Computed values

crystal; symmetry; case; theory; remark; result
SnO; P4/nmm; La migration by the interstitial mechanism, tetragonal, charge +3; HSE06 hybrid DFT; In r2SCAN a form with the displaced host atom further from the guest, or the host further rearranged, lies up to 0.3 eV below the lowest compact form; 2D migration barrier in the (0 0 1) plane 1.54 eV
Al2O3; -; He migration by the interstitial mechanism, corundum, charge 0; RPA+ on HSE06's orbitals; this method missed its lab check; 3D migration barrier 2.39 eV
TiO₂ (titania); I4₁/amd; vacancy-mediated Mg diffusion on the Ti sublattice, anatase, charge state -6; HSE06 hybrid DFT; The guest and the vacancy have formal charges of one sign, so they may repel, and be kept together only by the definition; "migration barrier height along [0 1 0] 2.23 eV; highest TS energy among impurity hops 1.91 eV"
Ga₂O₃ (gallium(III) oxide); C2/m; migration of the Mo interstitial, β-phase, charge state +2, unpaired electrons: 2; HSE06 hybrid DFT; In r2SCAN a form with the displaced host atom further from the guest, or the host further rearranged, lies up to 0.3 eV below the lowest compact form; migration barrier height along [0 1 0] 1.34 eV